Simulation summary

compound	case	method	remark	net s spin on the atom (in its PAW sphere) [electrons]	net p spin on the atom (in its PAW sphere) [electrons]	net d spin on the atom (in its PAW sphere) [electrons]
amorphous In-Ga-Zn oxide (In:Ga:Zn = 1:3:6)	Zn atom (neighbours O at 1.87, 1.96, 2.01 and 2.08 Å; nearest metal Zn at 2.93 Å; 3.71 Å from the defect) at interstitial H (charge 0; as H on metal; nearest metals Zn at 1.7 Å, Zn at 1.7 Å, Zn at 2.8 Å, Zn at 3.0 Å and Zn at 3.1 Å)	DFT-r2SCAN	a learned potential made the glass; the structure isn't a minimum in HSE06; this form is never the stable one in HSE06	-0.002	-0.002	0.005
low-density a-InGaZnO₄ model with ρ = 5.53 g·cm⁻³	In atom (neighbours O at 2.10, 2.13, 2.13, 2.14 and 2.18 Å; nearest metal Zn at 2.96 Å; 5.89 Å from the defect) at an O vacancy holding one H (charge 0; as H on metal; the missing O was bonded to 2 In and 1 Ga; nearest metals Ga at 1.7 Å, In at 2.6 Å, Ga at 2.9 Å, Zn at 3.2 Å and Ga at 3.5 Å)	DFT-r2SCAN	a learned potential made the glass; it may ionize in a larger cell; this form is never the stable one in HSE06	0.008	0.000	0.000